Q: What does r2SCAN+rVV10 give for one layer of pseudomorphic Pd on Cu(100) (remark: the added element's arrangement is assumed)?
A: The Pd d-band center relative to EF, topmost layer is -2.25 eV.

Q: What does r2SCAN+rVV10 give for Pd-alloyed Ru(0001), with a top-layer Pd fraction of 0.25 (remark: the added element's arrangement is assumed)?
A: The Pd d-band center relative to EF, topmost layer is -2.82 eV and the Ru d-band center relative to EF, topmost layer is -1.56 eV.